Within r2SCAN+SOC, a (110)-oriented surface of monoclinic La8Ag2Al [#12] (4.9 Å film) is found to have a surface energy of 0.81 J/m2.

Within r2SCAN, a (010)-oriented surface of monoclinic HgGa2Se2 [#12] (7.5 Å film) (remark: doubtful: it includes the strain energy of another functional's geometry) is found to have a surface energy of 0.52 J/m2.

Within PET-OMAD-S (machine-learned potential), a (110)-oriented surface of tetragonal MgRh5Zn4 [#123] (8.5 Å film) is found to have a surface energy of 1.78 J/m2.

Within r2SCAN, a (100)-oriented surface of monoclinic BaPt2GeBi [#11] (4.8 Å film) is found to have a surface energy of 0.58 J/m2.

A (010)-oriented surface of Rh2O3(II)-type gallia (7.5 Å film) was studied in PBEsol, where its surface energy equals 1.59 J/m2.

Within EAM (force field), a (001)-oriented surface of monoclinic PtPd3Ag2 [#11] (8.4 Å film) is found to have a surface energy of 1.42 J/m2.

Within PET-MAD-S 1.6 (machine-learned potential), a (100)-oriented surface of orthorhombic LaPdGa2Si [#44] (6.3 Å film) is found to have a surface energy of 1.12 J/m2.

Within HSE06, a (100)-oriented surface of tetragonal Ti4NiGe3 [#140] (9.7 Å film) (remark: doubtful: it includes the strain energy of another functional's geometry) is found to have a surface energy of 2.13 J/m2.

A (10-10)-oriented surface of hexagonal thallium cobalt trichloride [#194] (17.6 Å film) was studied in r2SCAN (remark: doubtful: the reference from which the result counts may be unsound), where its surface energy equals 0.01 J/m2.

Within HSE06, a (110)-oriented surface of monoclinic Pd5Ag2 [#15] (9.0 Å film) (remark: doubtful: it includes the strain energy of another functional's geometry) is found to have a surface energy of 1.31 J/m2.

A (10-10)-oriented surface of hexagonal YPd2Sb [#194] (11.7 Å film) was studied in PBEsol, where its surface energy equals 1.50 J/m2.

Within vdW-DF2, a (10-11)-oriented surface of μ-Nb6Ni7 (12.4 Å film) (remark: doubtful: it includes the strain energy of another functional's geometry) is found to have a surface energy of 1.99 J/m2.

Within r2SCAN+D3(BJ), a (001)-oriented surface of orthorhombic scandium sesquisulfide [#70] (16.4 Å film) is found to have a surface energy of 0.78 J/m2.

The (10-10) surface of Ti3Nb3GeSi2 [P-62m] (11.8 Å film) was studied in MACE-MPA-0 (machine-learned potential), where its surface energy equals 2.39 J/m2.

A (001)-oriented surface of monoclinic Rb2Te5 [#12] (15.3 Å film) was studied in PBEsol, where its surface energy equals 0.19 J/m2.

A (100)-oriented surface of tetragonal SrIrSi [#129] (12.2 Å film) was studied in HSEsol (remark: doubtful: it includes the strain energy of another functional's geometry), where its surface energy equals 1.28 J/m2.

A (110)-oriented surface of monoclinic Zr8C3N2 [#12] (11.1 Å film) was studied in HISS (remark: doubtful: it includes the strain energy of another functional's geometry), where its surface energy equals 2.29 J/m2.

Within HSEsol, the (110) surface of Y2PdGe [P21/m] (10.0 Å film) (remark: doubtful: it includes the strain energy of another functional's geometry) is found to have a surface energy of 1.69 J/m2.

Within PBEsol, a (110)-oriented surface of tetragonal Sc5PtAu4 [#123] (9.4 Å film) is found to have a surface energy of 1.27 J/m2.

A (11-20)-oriented surface of rhombohedral NiAg2Al5 [#160] (7.1 Å film) was studied in PET-OMat-S (machine-learned potential) (remark: doubtful: the cells may differ in a second way, such as a distortion that only some of them made, so their differences needn't come from the stated change), where its surface energy equals 0.97 J/m2.

Within HSE06, a (110)-oriented surface of tetragonal MgSc3Fe2 [#123] (11.0 Å film) (remark: doubtful: it includes the strain energy of another functional's geometry) is found to have a surface energy of 0.32 J/m2.

A (100)-oriented surface of tetragonal Cs2PtH4 [#136] (9.1 Å film) was studied in HSE06, where its surface energy equals 0.17 J/m2.

A (10-10)-oriented surface of hexagonal Ti2Cu3Al [#194] (8.5 Å film) was studied in MACE-MPA-0 (machine-learned potential), where its surface energy equals 1.71 J/m2.

Within HSE12s, a (11-20)-oriented surface of trigonal Fe5Si [#164] (3.9 Å film) (remark: doubtful: it includes the strain energy of another functional's geometry) is found to have a surface energy of 1.67 J/m2.